Computed values

Crystal & Space group & Case & Method & Remark & Result \\
\hline
monoclinic Ga$_3$AlN$_4$ & Pm & -0.75% biaxial strain in the (001) plane & PBE & - & mean electron mass 0.20 electron masses \\
hexagonal tin carbide (SnC) & P6$_3$mc & - & PET-OMat-S (machine-learned potential) & - & bulk modulus 120 GPa \\
trigonal InGaP$_2$ & P3m1 & - & optB88-vdW & - & hole mass (harmonic mean over directions) 0.172 m_e \\
rhombohedral Zn$_2$InAl$_3$O$_8$ & R$\bar{3}$m & at 8 GPa & HSE06 & - & calculated band gap 4.80 eV \\
GeBiInSe4 & - & sheet & r2SCAN & - & calculated band gap 0.93 eV \\
orthorhombic MnPtNi$_2$ & Pmm2 & +2% biaxial strain in the (001) plane, other dimensions held & PBEsol & - & mean distance to the nearest neighbour 2.541 Å; shortest distance from Mn to its first shell of neighbours 2.534 Å; longest distance from Mn to its first shell of neighbours 2.754 Å \\
Hf3TiS8 & P-3m1 & - & rVV10 & - & hole mass (harmonic mean over directions) 0.754 m_e \\
RbYOTe & Pmm2 & - & PBEsol & without LO-TO splitting & top optical phonon 393 cm⁻¹ \\